- Cu2RaS2 [I4/mmm]: DFT (r2SCAN) electron density of states mass 0.60 m_e, effective density of conduction states at 300 K 1.2e+19 per cm³, distance to the next conduction band 0.57 eV, hole mass 1.3 m_e, hole density of states mass 3.1 m_e, effective density of valence states at 300 K 1.4e+20 per cm³
- Cs4H4SeO16S3 [P1]: DFT (r2SCAN) formation energy -1.55 eV/atom